DFT results

Within r²SCAN+rVV10, polar orthorhombic (Pca21) HfO2 (polar-phase (001) in-plane lattice, ε_∥ = -2%, this phase in its lowest-energy epitaxial orientation) (remark: not checked against measurements) is found to have an energy relative to the polar Pca21 film of -24.0 meV per formula unit.